Calculated properties

- In-Zn-O in the amorphous phase (In:Zn at. ratio 1:5), Zn atom (bonded to 4 O; 2.09 Å from the defect) at an O vacancy (charge +2; the missing O was bonded to 4 Zn; nearest metals Zn at 2.1 Å, Zn at 2.4 Å, Zn at 2.5 Å, Zn at 3.1 Å and Zn at 3.2 Å): LAK on r2SCAN geometries (remark: such values missed their lab check; a learned potential made the glass; includes a lasting rearrangement of the glass) ⁶⁷Zn NQCC (C_Q) 39.7 MHz
- TaN (space group P-6m2, no. 187), zinc impurity atoms dissolved, chemical-potential range limited by precipitation of the pure elements or by vacancies forming spontaneously, without other compounds as competing phases: optB86b-vdW on r2SCAN geometries (remark: the same calculation in r2SCAN missed its lab check; may not be converged with the cell's size; this route is in doubt) equilibrium activation energy for diffusion by the N vacancy mechanism, relative to its most stable site (Ta-rich limit) 7.43 eV, activation energy for N-vacancy-mediated diffusion at equilibrium under N-rich conditions, referenced to the most stable site 15.43 eV
- amorphous GeO2, one NH3 molecule, at one cell's lowest site, centred 2.35 Å from the nearest atom of the undisturbed glass, closest contact N to Ge 2.09 Å, at rest: r2SCAN+rVV10 (remark: a learned potential made the glass) harmonic vibrational frequency of the guest's 7th highest mode with the glass atoms frozen 770 cm-1, harmonic vibrational frequency of the guest's 8th highest mode with the glass atoms frozen 750 cm-1, harmonic vibrational frequency of the guest's 9th highest mode with the glass atoms frozen 380 cm-1, harmonic vibrational frequency of the guest's 10th highest mode with the glass atoms frozen 230 cm-1, harmonic vibrational frequency of the guest's 11th highest mode with the glass atoms frozen 210 cm-1, harmonic vibrational frequency of the guest's 12th highest mode with the glass atoms frozen 150 cm-1
- amorphous Ga-Zn oxide (Ga:Zn = 2:1), O atom (bonded to 3 Ga; 3.85 Å from the defect) at an O vacancy (charge 0; the missing O was bonded to 2 Ga and 1 Zn; nearest metals Ga at 1.5 Å, Ga at 1.7 Å, Zn at 2.6 Å, Zn at 3.2 Å and Ga at 3.6 Å): DFT (r2SCAN) (remark: such values missed their lab check; a learned potential made the glass) ¹⁷O quadrupole coupling constant (C_Q) 5.28 MHz, electric field gradient asymmetry parameter 0.52
- oxygen vacancy (V_O) in amorphous indium titanium oxide with In:Ti = 5:1, mean over sites, EF = E_CBM, vs. ½O2: hybrid DFT (HSE06) (remark: a learned potential made the glass; not checked against measurements; single trapped electrons weren't searched, and may be lower in hybrids; some of its traps are shallow in r2SCAN, and may ionise in a larger cell) energy of formation for charge state 0 3.41 eV
- thermal atomic layer deposition of NiSi on NiSi(010) (Ni/Si-terminated, axes b < a < c), first dose CpNi(allyl), second dose Si2H6, doses: 10 Pa for 2 s then 100 Pa for 10 s, with 5 s purges: a mean-field microkinetic model on rev-vdW-DF2 (worse than guessing on published processes) (remark: this model missed its lab check; growth from the precursor alone may be false; the precursor already loosens a ligand as it lands; the model has no sink for the precursor's carbon, so any that stays limits growth; saturation is unsure, as dense layers rebuild the surface; no growth of NiSi, with solid C favoured; that may be false, as this functional puts deposition too far uphill; not yet steady; a gap in growth may be false, as a full layer can jam in the model) net Ni GPC at 200 °C 0.029 atoms/nm², net Si GPC at 200 °C 0.059 atoms/nm²
- coherent Rh(111)/Ru(0001) interface doped with Co, 1 solute per 0.75 nm², 1:1 surface unit cell match, twist angle 0°, Ru strain -0.6% and -0.6%: DFT-PBEsol (remark: the same calculation in r2SCAN missed its lab check; an idealized interface, with no sites tried inside the Ru; the conductor would break within itself first) Rice-Wang change in cleavage work per impurity atom (negative when embrittling), impurity left on the Ru side of the cleaved interface 0.87 eV
- F2 on the GaN(0001) surface with 3/4 ML NH2 and 1/4 ML NH3 on the top Ga atoms, coverage 0.95 per nm², reacted: split into F (unbound) and F (on Ga), 1 F-F bond opened: RPBE-D3//r2SCAN+rVV10 (remark: not checked against measurements; the slab has an unscreened polarization field; other products may be lower) reaction energy for chemisorption from the gas, with reaction at the surface (negative = exothermic) -4.90 eV